Calculated properties

aqueous [Ge(C2O4)(OH)3(H2O)]⁻, distorted octahedral, singlet, ligand bound by 2 carboxyl O; ligand, in any protonation state: oxalate by B3LYP-D4/C-PCM with no outer waters -> distance from the Ge center to the coordinated carboxyl oxygen 1.963 Å, r(Ge-OH) 1.825 Å, Ge–OH₂ distance 2.307 Å
aqueous [Ge(C2H3O2)(OH)4]⁻, trigonal bipyramidal, singlet, ligand bound by 1 carboxyl O; ligand, in any protonation state: acetate by B3LYP-D4/C-PCM with no outer waters -> distance from the Ge center to the coordinated carboxyl oxygen 2.149 Å, minimum Ge–OH bond distance 1.787 Å, longest Ge–OH bond 1.834 Å